Calculated properties

m-ZrO2, pair made of Ge replacing Zr and an O self-interstitial (Ge_Zr–O_i), charge +1, spin 1/2, about C1 symmetry, nucleus: Zr with 8 O at 2.05 to 2.84 Å, 2.84 Å from the atom with the most spin
functional: PBEsol on HSE06 geometries
remark: the isotropic part lacks core polarization
axial ⁹¹Zr hyperfine coupling b (A∥ = a + 2b): 0.25 MHz

ordered Hf0.5Zr0.5O2 (Pc), pair made of N replacing O and W replacing Hf (N_O–W_Hf), polar orthorhombic phase, Hf and Zr in alternate (001) planes, charge -1, spin 1, on the O site with 2 Hf and 2 Zr at a mean 2.19 Å, about C1 symmetry, nucleus: Zr with 6 O at 2.07 to 2.27 Å and 1 N at 2.09 Å, 3.4 Å from the atom with the most spin
functional: PBEsol on HSE06 geometries
remark: hardly checked against measurements for such a metal; the isotropic part lacks core polarization
axial ⁹¹Zr hyperfine coupling b (A∥ = a + 2b): 0.53 MHz